First-principles data

α-aluminium oxide (#167), Ca-N pair (Ca_{Al}–N_{O}), charge 0, atom: Ca with 5 O at 2.10 to 2.42 Å and 1 N at 2.21 Å, part of the defect / HSE06 ΔSCF on r²SCAN geometries (remark: such values missed their lab check, which had only other elements) / ΔE_B(Ca 2p) relative to Ca_Al (q = -1) 1.15 eV